First-principles data

Nb(110) surface carrying 19.6 adsorbed oxygen atoms per nm², with no termination before adsorption, 0.92 nm² cell by r2SCAN+rVV10 (remark: a rebuilt layer, which a real surface needn't reach; from a provisional projection) → ⟨ICOHP⟩ of intact Nb–Nb back bonds, before modification, surface Nb sites taking up 1 added O -1.89 eV, ICOHP_avg,after of retained Nb–Nb back bonds for surface Nb coordinated by 1 added O -1.66 eV